The (N_i–Ta_Hf) defect complex in monoclinic HfO2 [P21/c, No. 14] (charge +1, spin 1/2, about C1 symmetry, nucleus: O with 4 Hf at 2.13 to 2.29 Å, 2.79 Å from the atom with the most spin) was studied in r²SCAN on HSE06 geometries (remark: this charge is never the stable one; in a test radical the isotropic part was over 25% off the all-electron value), where its ¹⁷O A_iso equals -6.25 MHz and its ¹⁷O anisotropic hfi parameter (A∥ − a)/2 equals -2.37 MHz. Within hybrid DFT (HSE06), Tc_Al in alpha-Al2O3 (charge +1, spin 3/2, about C3 symmetry, nucleus: O with 3 Al at 1.86 to 2.01 Å and 1 Tc at 1.96 Å, 1.96 Å from the atom with the most spin, mean of 3 alike) is found to have a ¹⁷O A_iso of -1.73 MHz, a ¹⁷O anisotropic hfi parameter (A∥ − a)/2 of 3.22 MHz, a Voronoi atomic spin population ρ of 0.112 electrons, a site-projected net spin of s character (PAW sphere) of 0.001 electrons and an atomic p spin population ρ_p (PAW sphere) of 0.059 electrons.